First-principles data

formula, system, method, remark, result
hydrogen-passivated Si₀.₅Ge₀.₅(100)-2×1 surface (one H on each dimer atom), "O atom (bonded to 2 O) of intact adsorbed O3, adsorbed at a surface density of 0.82 × 10¹⁴ per cm²", r2SCAN on r2SCAN+rVV10 geometries, "one random arrangement of the alloy; at best metastable, as a reacted form is lower; a bond of the surface opens", ground-state partial charge on O from Bader analysis -0.04 e
"hydroxylated α-Al2O3(0001), with 15.3 bridging OH per nm²", "surface O atom (bonded to 2 Al, and to Ir of the adsorbate; accepting an H bond from O; 0.1 Å below the adsorbate-free surface's top heavy atom) beside the adsorbed product of the step O-H* + Ir(acac)3 → O-Ir(acac)2* + Hacac, coverage 0.73 per nm²", r2SCAN on r2SCAN+rVV10 geometries, the product may have lower forms, "ground-state partial charge on O from Bader analysis -1.40 e; O Bader charge (core-hole state, incl. hole charge) -0.84 e"
bare AlN(10-10) surface, "O atom (bonded to C, and to Al of the surface) of intact adsorbed acetylacetone (enol), adsorbed at a surface density of 1.08 × 10¹⁴ per cm²", r2SCAN on r2SCAN+rVV10 geometries, "at best metastable, as a reacted form is lower", "ground-state partial charge on O from Bader analysis -1.38 e; O Bader charge (core-hole state, incl. hole charge) -0.79 e; change in adsorbate Bader electron population from the ground state to the core-hole state (overestimates electron transfer) 0.17"
hydroxylated monoclinic HfO₂ (-111) facet with 2.3 terminal OH and 2.3 μ-OH groups per nm², "O atom (bonded to C and Si, and to Hf of the surface) of intact adsorbed SiMe3(OMe), adsorbed at a surface density of 0.76 × 10¹⁴ per cm²", r2SCAN on r2SCAN+rVV10 geometries, "at best metastable, as a reacted form is lower", "ground-state partial charge on O from Bader analysis -1.37 e; O Bader charge (core-hole state, incl. hole charge) -0.80 e; change in adsorbate Bader electron population from the ground state to the core-hole state (overestimates electron transfer) 0.14"